First-principles data

When a sheet of PdTaNbS6 is calculated with SevenNet-l3i5 (machine-learned potential), the E$_{form}$ is -0.8 eV atom⁻¹.